Simulation summary

amorphous 3:1:1 indium-gallium-zinc oxide, In atom (neighbours O at 2.04, 2.12, 2.23, 2.25 and 2.46 Å; H at 1.96 Å; nearest metal Ga at 3.00 Å; 1.96 Å from the defect) at interstitial H (charge -1; as H on metal; nearest metals In at 2.0 Å, In at 2.0 Å, In at 2.8 Å, In at 2.9 Å and In at 3.0 Å) / LAK on r2SCAN geometries (remark: such values missed their lab check, which had only other elements; a learned potential made the glass; usually not the lowest form at this charge; includes a lasting rearrangement of the glass; the sign means little, as η is near 1) / ¹¹⁵In quadrupole coupling C_Q (eQV_zz/h): -279 MHz / quadrupolar asymmetry: 0.97
AlH(CH₂CHCH₂)(a) → AlH(a) + CH₂CHCH₂(a), RhAl(110), Al/Rh termination / optB88-vdW//rev-vdW-DF2 (remark: the same calculation in rev-vdW-DF2 missed its lab check) / forward barrier Ea,fwd, referenced to the adsorbed reactant: 0.98 eV
C (Fd-3m), Ru on C's site, net spin 1 μB at charge +1 and 0 μB at charge 0 / HISS (remark: such values missed their lab check) / emission linewidth at 0 K for electron capture by the +1 charge state: 0.18 eV / PL FWHM (0 K, hole capture, initial charge 0): 0.16 eV
clean Mo(110), reaction C5H13O2Si* → C3H7* + C2H6O2Si* at a full inhibitor layer of trimethoxy(propyl)silane (bound by Si(nPr)(OMe)3 → SiC5H13O2* + CH2O* + ½ H2; 2.0 per nm²), surface cell area 1.54 nm² / optB88-vdW//r2SCAN+rVV10 (remark: r2SCAN+rVV10 missed its lab check on layers' densities and losses; other bonds change too; the products may lie far above their lowest places) / ΔE_rxn to the adsorbed products: 0.47 eV
Si(100)-(2×1), with one OH and one H on each dimer, and every OH on the same side of the row, intact adsorbed MeOH, coverage 0.85 per nm² / r2SCAN on r2SCAN+rVV10 geometries / adsorbate-induced vacuum level shift relative to the adsorbate-free surface: 0.16 eV
Ge dangling bond backed by two Si and one Ge near the interface of SiO₂ on relaxed Si₀.₂₅Ge₀.₇₅(001), 1.4 Å into the Si0.25Ge0.75 from interface 1, total charge 0, reaction: Ge• + H2O → Ge-OH + H / HSE (remark: one path at one site in one model; the released atom ends up bonded, not free; not checked against measurements) / initial-state energy on the reaction path, measured from the bare neutral dangling bond and isolated H₂O: 0.15 eV / energy of the transition state with respect to the neutral dangling bond plus free H₂O: 1.68 eV / FS energy referenced to the separated reactants, neutral dangling bond and gas-phase H₂O: 0.73 eV
reaction Ru(dmbd)(CO)3(g) → Ru(s) + 5 C(s) + 3/2 CO2(g) + 5/2 CH4(g), dmbd: 2,3-dimethylbutadiene / r2SCAN+rVV10//rev-vdW-DF2 (remark: this method missed its lab check, putting depositions too far uphill) / reaction energy from total electronic energies: -3.36 eV / reaction free energy at 200 °C with each gas at 1 bar: -5.02 eV / reaction free energy at 300 °C with each gas at 1 bar: -5.33 eV / reaction free energy at 400 °C with each gas at 1 bar: -5.63 eV
regular network Zn-O bond near the interface of a-InGaZn₄O₇ with an a-Al₂O₃ overlayer, 0.1 Å into the amorphous InGaZn4O7 from interface 2, total charge 0, reaction: Zn-O + H2O → Zn-OH + H-O / r2SCAN+rVV10 (remark: one path at one site in one model; the bonds that change differ from those named; an end point may not be fully relaxed; more than one step, with one saddle converged; the path dips below its end; not checked against measurements) / backward barrier: 0.82 eV
CoCl₂ (10-14), reaction Co* + 2 Cl* + CH3CN(g) → Co vacancy + CoCl2(CH3CN)(g) at a top Co atom (originally bonded to 5 Cl), 1.49 nm² supercell / rev-vdW-DF2//r2SCAN+rVV10 (remark: not checked against measurements) / overall reaction energy, normalised to the number of atoms removed: 1.15 eV
TaReSi (tantalum rhenium silicide) (#46), geometry optimized at the r²SCAN level, axis convention c < a < b / LAK + Boltzmann transport with a constant mean free path (remark: not checked against measurements) / three-axis average of the transverse orbital MR at a field-mean free path product of 100 T nm: 1.2 % / three-axis average of the transverse orbital MR at a field-mean free path product of 1000 T nm: 46 % / orbital Δρ∥/ρ0 averaged over three axes at Bℓ = 100 T·nm: 0.26 % / orbital Δρ∥/ρ0 averaged over three axes at Bℓ = 1000 T·nm: 5.8 %
amorphous Nb2O5, one Ar atom, at one cell's lowest site, centred 2.98 Å from the nearest atom of the undisturbed glass, closest contact Ar to O 3.15 Å / r2SCAN+rVV10 (remark: not checked against measurements; a learned potential made the glass; bonds of the glass change) / dissolution energy (referenced to the free gas, negative if favorable): -0.29 eV / zero-point energy correction to the solution energy: 0.01 eV
c-BN, interstitial Co diffusion, path: the lowest for long-range travel, charge 0 / HSE (remark: a rival form or path lies close; not checked against measurements) / migration volume (positive if pressure raises the barrier): -1.1 Å^3 / biaxial strain sensitivity of the activation energy for migration, (001) plane, tension positive, signed minimum over orientations: 26 meV/% / biaxial strain sensitivity of the activation energy for migration, (001) plane, tension positive, signed maximum over orientations: 81 meV/% / min. dE_m/dε over orientations (uniaxial stress ∥ [110], tensile ε > 0): -99 meV/% / largest (most positive) strain coefficient of the migration energy among orientations, under uniaxial tension along [110]: 181 meV/%
near-interfacial V_O defect with one Cl atom added, a-SiO₂ on a-InGaZnO₄, model #2, a-InGaZnO₄ side of interface 1, d = 6.6 Å / HSE (remark: one site in one model) / net spin moment of the cell at charge +1: 0.00 μ_B / closest-neighbor bond length of the Cl atom, to Ga, charge state +1: 2.256 Å / IAO atomic charge of Cl for the defect in charge state +1: -0.11 e
rhombohedral LaAlO3 (R-3c), vacancy of La, in its lowest form at each charge / DD-r2SCAN (remark: rough, as the host's stress is far from linear; not checked against measurements) / pressure coefficient of the (-1/-2) charge transition level with respect to the valence band edge: -2 meV/GPa / pressure coefficient of the (-1/-2) transition level relative to the conduction band, as depth below the CBM: -6 meV/GPa
N_O in low-density a-InGaZnO₄ (4.75 g/cm³), first shell of the O site before the defect is introduced: Ga at 1.82 Å, In at 2.07 and 2.17 Å / DD-PBE0 (remark: a learned potential made the glass; not checked against measurements, and a related check on crystals missed; a single hole may be bound too weakly; one site in one model) / charge-state transition level (+/0) under the CBM: 2.48 eV / charge-state transition level (0/-) under the CBM: 0.94 eV / charge-state transition level (+/0) referenced to the VBM: 1.79 eV / charge-state transition level (0/-) referenced to the VBM: 3.33 eV
N(CH₃)₂ ligand loss from Al(N(CH₃)₂)Cl* to give AlCl* and N(CH₃)₂* on the Al-terminated (110) surface of Al₃Ta / rev-vdW-DF2 / TS Al···N distance (bond cleavage): 2.92 Å / magnitude of the imaginary frequency at the transition state in the rigid-slab approximation: 186 cm^-1 / net charge on the adsorbate at the saddle point (Bader partitioning): -0.79 e / ΔZPE‡ (forward): -0.04 eV
polar Pca2₁ phase of HfO₂ with 3.12 cat.% Ba and compensating vacancies on 1.56% of O sites, (001) thin film, in-plane biaxial strain -2%, one Hf₃₁BaO₆₃ quasirandom supercell, homogeneous ferroelectric switching along the polar/spacer layer-exchange path / HSE06 on r2SCAN+rVV10 geometries (remark: not checked against measurements) / polarization reversal barrier: 92.0 meV per formula unit
reaction [TiF(OH)(H₂O)₄]²⁺ ⇌ [TiOF(H₂O)₄]⁺ + H⁺ in aqueous solution / DLPNO-CCSD(T)/CBS//B3LYP-D4 plus ωB97M-V/SMD solvation with no outer waters and a literature proton hydration energy (remark: the same calculation in ωB97M-V/SMD missed its lab check; the method's mean absolute error on like measurements is 4.4 log units) / ionisation constant pKa at 25 °C: -14.2
a regular Si-Si bond near the interface of Si4O5N2 on Si(001), 1.0 Å into the Si from interface 1, total charge 0, reaction: Si-Si + H2 → Si-H + H-Si / RPBE + transition-state theory with a kT/h prefactor (remark: one path at one site in one model; not checked against measurements) / log10 of the zero-point-energy-corrected forward reaction frequency in Hz (s⁻¹) at 125 °C: -15.2 / log10 of the zero-point-energy-corrected forward reaction frequency in Hz (s⁻¹) at 400 °C: -3.5 / common logarithm of the zero-point-corrected back-reaction rate in s⁻¹ at 125 °C: -5.5 / common logarithm of the zero-point-corrected back-reaction rate in s⁻¹ at 400 °C: 2.3
THF-loss channel leading to InF₃⁻ in gas-phase DEA to InF₃·THF, thf: tetrahydrofuran / B2GP-PLYP-D3(BJ)//ωB97X-D3(BJ) (remark: not checked against measurements) / 0 K thermochemical threshold energy: -1.09 eV
amorphous In-Ga-O with In:Ga = 1:2, In atom (neighbours O at 2.06, 2.06, 2.08 and 2.10 Å; nearest metal Ga at 3.09 Å; 3.54 Å from the defect) at an O vacancy (charge +2; the missing O was bonded to 4 In; nearest metals In at 2.0 Å, In at 2.2 Å, In at 2.5 Å, Ga at 3.2 Å and In at 3.5 Å) / LAK ΔSCF on r2SCAN geometries (remark: not checked against measurements; a learned potential made the glass; includes a lasting rearrangement of the glass; without the cell's charged background, about 0.2 eV higher per unit of positive charge) / In 3d chemical shift in binding energy, referenced to the average of all In sites in the defect-free film: 0.47 eV
In adatom on free-standing 1H-MoS₂ monolayer with a θ = 21.8° 5-7 tilt GB featuring Mo-Mo bonds / RPBE on r2SCAN+rVV10 geometries (remark: the same calculation in r2SCAN+rVV10 missed its lab check) / E_ads at the most favorable site, referenced to the isolated atom, positive for binding: 2.00 eV / saddle-point energy for permeation relative to the free atom: 1.60 eV / ΔE_min (ref. adatom on pristine sheet): -1.33 eV / energy change from an adatom on the pristine sheet to the transition state for crossing the sheet: 2.27 eV
CH₃CH(CH₃)CH₃* → CH₃C(CH₃)CH₃* + H* on Ru(10-11) / harmonic transition-state theory on r2SCAN+rVV10//rev-vdW-DF2 (remark: the same calculation in rev-vdW-DF2 missed its lab check on barriers) / lg(k_fwd/s⁻¹) at 200 °C: 6.3 / lg(k_fwd/s⁻¹) at 300 °C: 7.3 / lg(k_fwd/s⁻¹) at 400 °C: 8.1 / log10 of the reverse reaction rate per site in s⁻¹ at unit coverages and 300 °C: 5.2 / log10 of the reactive uptake coefficient per gas-surface collision at T = 300 °C: -1.8
Ce-substituted HfO₂ with the tetragonal P42/nmc structure and an Ce cation fraction of 6.25%, in-plane lattice fixed to the polar phase's (111) plane at -3% biaxial strain, most stable orientation of this phase, one Hf₃₀Ce₂O₆₄ special quasirandom structure / GGA-PBEsol (remark: the same calculation in r2SCAN+rVV10 missed its lab check; the tetragonal cell is distorted, and is tetragonal only on average) / ⟨ε^S⟩, static relative permittivity: 21.0 / static permittivity normal to the film at fixed strain, with its fourfold axis at about 55° to the film's normal: 17.4 / smallest principal value of εr^S (static): 16.8 / second-largest principal static permittivity at constant strain: 19.8 / greatest principal value of the static relative permittivity tensor at zero strain change: 26.6
reaction Al(CH3CH(CH2)CH3)2(iPr-amd)* → Al(CH3CH(CH2)CH3)(iPr-amd)* + CH3CH(CH2)CH3* on Al/Ni-terminated NiAl(110), iPr-amd: N,N'-diisopropylacetamidinate / harmonic transition-state theory on optB88-vdW//rev-vdW-DF2 (remark: the same calculation in rev-vdW-DF2 missed its lab check on barriers) / lg(k_fwd/s⁻¹) at 200 °C: 1.0 / lg(k_fwd/s⁻¹) at 300 °C: 2.8 / lg(k_fwd/s⁻¹) at 400 °C: 4.2 / log10 of the reverse reaction rate per site in s⁻¹ at unit coverages and 300 °C: 1.3 / log10 of the reactive uptake coefficient per gas-surface collision at T = 300 °C: -4.7
three-coordinated Ge defect (2 × Ge, 1 × O neighbors) near the interface of Ge(001) with GeO₂, 0.9 Å into the Ge from interface 1, total charge 0, reaction: Ge• + H2O → Ge-OH + H / r2SCAN+rVV10 (remark: one path at one site in one model; the released atom ends up bonded, not free; an end point may not be fully relaxed; more than one step, with one saddle converged; not checked against measurements) / energy of the transition state with respect to the neutral dangling bond plus free H₂O: 1.38 eV
the intermediate in the aqueous oxidation of the Si-H bond of Si(OSiH3)3-H (a cluster model of silicon's native oxide) by H2O2 with NH3, 3 further explicit waters, etchant at 1 mol/L, its parts already together, multistep oxidation; at this point: adduct / ωB97M-V/SMD//B3LYP-D4 / bond order (Wiberg) of the Si–H linkage to the departing fragment: 0.80 / intrinsic atomic orbital partial charge on the central silicon atom: 1.60 e / partial charge on the leaving hydrogen from intrinsic atomic orbital analysis: -0.23 e
amorphous SiO2 with 4.1 OH per nm², reaction [C6H4N3]* + Ru(EtCp)2 → EtCp* + [C6H4N3]Ru(EtCp) (Ru(EtCp)2 = bis(ethylcyclopentadienyl)ruthenium) at a full inhibitor layer of benzotriazole (bound by benzotriazole + OH* → C6H4N3* + H2O; 2.1 per nm²), less one molecule per cell,, 1.45 nm² cell / r2SCAN+rVV10 (remark: not checked against measurements; from a constrained structure, not a true saddle; one patch of a glass that a learned potential made; the reference layer relaxed to a lower form; the slab has a lower form) / ETS − E(separated reactants): 1.74 eV / activation barrier relative to the adsorbed state: 2.62 eV
CdI2-type HfS₂, Zn on the Hf site, optimal growth conditions for doping, Zn at -1.79 eV and Hf at -5.1 eV on a chemical-potential scale where the pure elements are 0 / r2SCAN+rVV10 with HSE06 band edges (remark: not checked against measurements) / energy of formation for net charge 0 with the electron chemical potential at the VBM: 2.63 eV / energy of formation for net charge -2 with the electron chemical potential at the VBM: 3.60 eV / formation energy (EF = Eg/2): 1.74 eV
amorphous 10:1:1 indium-gallium-zinc oxide, In atom (bonded to 6 O; 2.80 Å from the defect) at an O vacancy holding one H (charge -1; as H on metal; the missing O was bonded to 4 In; nearest metals In at 1.7 Å, In at 1.9 Å, In at 2.2 Å, In at 3.1 Å and In at 3.7 Å) / HSE06 on r2SCAN geometries (remark: such values missed their lab check, which had only other elements; a learned potential made the glass; it may ionize in a larger cell; metals trap two of the electrons, and in HSE06 such forms are almost never as stable as charge +1) / ¹¹⁵In quadrupole coupling C_Q (eQV_zz/h): 339 MHz
the gas-phase oxygen transfer RhCl(CO)2 + N2O → RhOCl(CO)2 + N2 / r2SCAN-D4//ωB97X-D3(BJ) (remark: the same calculation in ωB97M-V missed its lab check on activation energies) / 298 K activation enthalpy for the singlet channel measured from the separated-reactant asymptote: 97.5 kJ/mol
amorphous Al₂O₃ film surface with an areal OH density of 7.2/nm², reaction [C4H10O3Si]H* + MoO2Cl2 → [C4H10O3Si]MoO2Cl* + HCl at a full inhibitor layer of butyltrihydroxysilane (bound by Si(nBu)(OH)3 + OH* → SiC4H11O3* + H2O; 3.6 per nm²), less one molecule per cell,, surface cell area 1.11 nm² / optB88-vdW//r2SCAN+rVV10 (remark: not checked against measurements; one patch of a glass that a learned potential made; the reference layer relaxed to a lower form; the separated products may be too high; the slab has a lower form) / ΔE, separated reactants → separated products: 0.01 eV